First-principles data

monoclinic NaOH (under biaxial strain of +2% in the (001) plane, other dimensions fixed) was studied in r²SCAN, where its mean electron mass equals 0.51 m_e.

Within r2SCAN+rVV10, SnHfO4 (P-421m, #113) (+1.5% [110] uniaxial strain) is found to have a mean electron mass of 0.41 m_e.